| Formula | Symmetry | Case | Method | Result |
|---|---|---|---|---|
| KNaTl2Te4 | P4/mcc | - | r²SCAN+rVV10 | bulk modulus 23 GPa |
| Ca3Lu2O6 | C2/m | - | r²SCAN | bulk modulus 109 GPa |
| SrCaSiO4 | Pnma | (001) surface | r²SCAN | surface energy σ 1.2 J/m^2 |
| In₄O₁₂Sn₃ | P1̄ | - | G0W0@r²SCAN (with r²SCAN's spin-orbit coupling added) | minimum vertical band gap from one-shot GW with spin-orbit coupling 3.10 eV; calculated energy difference between the lowest direct and fundamental quasiparticle gaps (G₀W₀ including spin–orbit coupling) 0.03 eV |
| CaGa₂O₄ | Pna2₁ | - | r²SCAN | magnetic moment 0.0 Bohr magnetons per atom |
| Al₄F₁₅Rh | R32 | - | r²SCAN | ρ 3.79 g/cm3; E_hull (compound itself excluded from the hull) 12 meV atom⁻¹; cohesive energy 5.10 eV atom⁻¹ |
| L21 AlPd₂Ti | - | - | r²SCAN with the RPA's correction | RPA-corrected average energy of a set of vacancies 1.36 eV |
| ordered SnTe₀.₂₅S₀.₇₅ | Pm | - | r²SCAN+rVV10 | ρ 5.42 g/cm3; E_hull (compound itself excluded from the hull) 32 meV atom⁻¹; cohesive energy 3.63 eV atom⁻¹ |
| In3Ir(BO3)4 | P-1 | - | r²SCAN | magnetic moment 0.0 Bohr magnetons per atom |
| O₅₂Ru₁₆Sr₉ | P1̄ | - | r²SCAN | ρ 5.01 g/cm3; E_hull (compound itself excluded from the hull) 18 meV atom⁻¹; cohesive energy 5.06 eV atom⁻¹ |
| LaNO₄SiTh | P2₁/c | - | r²SCAN | calculated electronic band gap 3.3 eV |
| GaNaP₂Sn | R3m | - | HSE06 | calculated minimum vertical gap between the valence and conduction bands 2.16 eV |
| Ba₂LaPd₄Y | P2/c | - | r²SCAN | cell volume per atom 28 Å³ per atom |
| Bi₂Pt₃Te₄ | P3̄m1 | - | r²SCAN+D4 | ρ 10.92 g/cm3; E_hull (compound itself excluded from the hull) 16 meV atom⁻¹; electronic density of states at the Fermi level N(EF) 0.34 per eV per atom |
| ordered CdTe₀.₅S₀.₅ | R3m | start: r²SCAN | GW (G0W0@r²SCAN) | calculated electronic band gap 1.2 eV |
| Al₂MnTe₄ | I4̄2m | - | HSE06 | formation enthalpy -0.6 eV atom⁻¹ |